With PBEsol, we obtain for a neutral Zr vacancy in Hf3ZrO8 (P-4m2) (48-atom cell) (remark: doubtful) a net μ_spin per cell of 0.009 μ_B and a maximum local spin moment of 0.002 μ_B.
With r2SCAN, we obtain for the W_Ga defect in alpha-GaN (biaxial ε∥ = +0.75% on (0001), doping level 1/18) (remark: doubtful: the moment doesn't fit the electron count, so bands are partly filled on this k-mesh) a net μ_spin per cell of 2.037 μ_B and a maximum local spin moment of 0.800 μ_B.
With PBE, we obtain for the Pb_Ti defect in lithium niobate-type FeTiO3 (1 in every 8 substituted) (remark: doubtful) a net μ_spin per cell of 0.106 μ_B and a maximum local spin moment of 3.624 μ_B.
With PBE, we obtain for a neutral Ca vacancy in CaHfO2F2 (R3m) (24-atom cell) a net μ_spin per cell of 2 μ_B and a maximum local spin moment of 0.391 μ_B.
Calculations on N substituting for O (4-fold site) in Ni3SO6 (R3) (1 in 24) with r2SCAN+rVV10 (remark: not the ground state) yield a net μ_spin per cell of 23 μ_B and a maximum local spin moment of 1.647 μ_B.
Calculations on the S_N defect (site 3 of 4) in α-Ge3N4 (1 in every 16 substituted) with LDA yield a net μ_spin per cell of 0.967 μ_B and a maximum local spin moment of 0.472 μ_B.
Calculations on Co substituting for Ga in GaAlO3 (R-3) (1 in 8) with PBEsol yield a net μ_spin per cell of 4 μ_B and a maximum local spin moment of 2.793 μ_B.
Calculations on the neutral V_Zn defect in rhombohedral ZnMgO2 (R-3m) (28-atom supercell under -3% (0001) biaxial strain ({111} of the parent cubic lattice)) with HSE06 (remark: doubtful) yield a net μ_spin per cell of 1.994 μ_B.
With HSE06, we obtain for a neutral Li-on-Mg antisite in LiMgN (Pnma) (24-atom cell) (remark: doubtful) a net μ_spin per cell of 0.000 μ_B and a maximum local spin moment of 0.002 μ_B.
Calculations on the Ge_P defect in hexagonal Li3P (doped with 12.5% germanium and biaxially strained by +2% in the (0001) plane) with r2SCAN+D3(BJ)-ATM (remark: doubtful) yield a net μ_spin per cell of 0.111 μ_B and a maximum local spin moment of 0.024 μ_B.
Calculations on the neutral V_Na defect (6-fold site) in orthorhombic FeNa2O4 (Cmcm) (supercell size: 28 atoms) with r2SCAN yield a net μ_spin per cell of 7 μ_B and a maximum local spin moment of 1.212 μ_B.
Calculations on the Tl_Cd defect in rhombohedral SnCdS3 (R-3) (1 in every 6 substituted) with PBE (remark: doubtful: the moment doesn't fit the electron count, so bands are partly filled on this k-mesh) yield a net μ_spin per cell of 0.875 μ_B and a maximum local spin moment of 0.139 μ_B.
Calculations on the As_Se defect (site 3 of 3) in trigonal ZrHf2S3Se3 (P3m1) (1 in every 12 substituted) with PBE+D3(BJ) (remark: doubtful) yield a net μ_spin per cell of 0.334 μ_B and a maximum local spin moment of 0.080 μ_B.
With PBE, we obtain for Ge substituting for Al in YAlO3 (R32) (1 in 8) a net μ_spin per cell of 0.999 μ_B and a maximum local spin moment of 0.310 μ_B.
Calculations on the N_O defect (site 4 of 5) in rhombohedral Zn3Mg2O5 (R3m) (doped with 20% nitrogen) with r2SCAN (remark: doubtful: the moment doesn't fit the electron count, so bands are partly filled on this k-mesh) yield a net μ_spin per cell of 0.532 μ_B and a maximum local spin moment of 0.326 μ_B.
With PBE, we obtain for the Ga_Sn defect in tetragonal SnTiO4 (I-4m2) (1 in every 5 substituted) a net μ_spin per cell of 1 μ_B and a maximum local spin moment of 0.243 μ_B.
Calculations on the Cl_S defect (4-fold site) in rhombohedral CrCuS2 (R3m) (1 in every 14 substituted) with PBEsol (remark: doubtful: the moment doesn't fit the electron count, so bands are partly filled on this k-mesh) yield a net μ_spin per cell of 20.38 μ_B and a maximum local spin moment of 2.760 μ_B.
Calculations on Sn substituting for P in Na4HgP2 (R-3m) (1 in 8) with PBEsol (remark: doubtful: the moment doesn't fit the electron count, so bands are partly filled on this k-mesh) yield a net μ_spin per cell of 0.778 μ_B and a maximum local spin moment of 0.179 μ_B.
With PBEsol, we obtain for the Mn_Zn defect (site 4 of 4) in monoclinic Zn2CdO3 (Cm) (doped with 12.5% manganese) (remark: doubtful: the moment doesn't fit the electron count, so bands are partly filled on this k-mesh) a net μ_spin per cell of 4.778 μ_B and a maximum local spin moment of 3.607 μ_B.
Calculations on the Si_N defect in hexagonal Hf2N2S (P63/mmc) (1 in every 12 substituted) with PBE yield a net μ_spin per cell of 0.938 μ_B and a maximum local spin moment of 0.149 μ_B.
Calculations on the neutral V_Cd defect in rhombohedral ZnCdTe2 (R3m) (supercell size: 28 atoms) with PBEsol+D3(BJ) (remark: doubtful: the moment doesn't fit the electron count, so bands are partly filled on this k-mesh) yield a net μ_spin per cell of 0.510 μ_B and a maximum local spin moment of 0.091 μ_B.
Calculations on the Ru_Nb defect in rhombohedral NbKO3 (R3m) (1 in every 7 substituted) with PBE yield a net μ_spin per cell of 3.002 μ_B and a maximum local spin moment of 1.745 μ_B.
Calculations on the Te_Br defect (13-fold site) in phosgenite-type Pb2CO3Br2 (1 in every 8 substituted) with PBEsol (remark: doubtful: the moment doesn't fit the electron count, so bands are partly filled on this k-mesh) yield a net μ_spin per cell of 0.795 μ_B and a maximum local spin moment of 0.271 μ_B.
With r2SCAN+rVV10, we obtain for a neutral Bi vacancy (site 2 of 2) in Bi2Sb2SeTe5 (Cm) (30-atom cell) (remark: doubtful: the moment doesn't fit the electron count, so bands are partly filled on this k-mesh) a net μ_spin per cell of 1.617 μ_B and a maximum local spin moment of 0.223 μ_B.
Calculations on the Se_N defect (site 3 of 4) in α-Si3N4 (1 in every 16 substituted) with PBE+D3(BJ) yield a net μ_spin per cell of 1 μ_B and a maximum local spin moment of 0.570 μ_B.
Calculations on the neutral V_I defect (next to 3 Sn) in rhombohedral SnPbBr2I2 (R3m) (supercell size: 24 atoms) with PBE (remark: doubtful: the moment doesn't fit the electron count, so bands are partly filled on this k-mesh) yield a net μ_spin per cell of 0.779 μ_B and a maximum local spin moment of 0.089 μ_B.
Calculations on a neutral Ge vacancy (site 2 of 2) in HfGe2SiO8 (P2) (24-atom cell) with RPBE yield a net μ_spin per cell of 4 μ_B and a maximum local spin moment of 0.695 μ_B.
With PBEsol, we obtain for Mn substituting for Ni in L12 NiPt3 (Pm-3m) (1 in 8) (remark: doubtful) a net μ_spin per cell of 11.51 μ_B.
Calculations on the neutral V_F defect (4-fold site) in orthorhombic CdMgF4 (Cmmm) (24-atom supercell at +1.5% (010) epitaxial strain, {110} in tetragonal indexing) with PBEsol (remark: doubtful: the moment doesn't fit the electron count, so bands are partly filled on this k-mesh) yield a net μ_spin per cell of 0.531 μ_B and a maximum local spin moment of 0.088 μ_B.
With LDA, we obtain for the Cd_In defect (site 2 of 2) in monoclinic In4S5Se (C2) (1 in every 16 substituted) (remark: doubtful) a net μ_spin per cell of 0.071 μ_B and a maximum local spin moment of 0.009 μ_B.
Calculations on Cd substituting for Li in Li2O (R-3m) (under +1.6% of biaxial strain in the (111) plane, 1 in 16) with r2SCAN+D3(BJ) yield a net μ_spin per cell of 0.969 μ_B and a maximum local spin moment of 0.165 μ_B.
Calculations on the neutral V_Te defect (next to 3 Y) in trigonal Ge2Y2Te5 (P-3m1) (supercell size: 36 atoms) with WC (remark: doubtful) yield a net μ_spin per cell of 0.338 μ_B and a maximum local spin moment of 0.030 μ_B.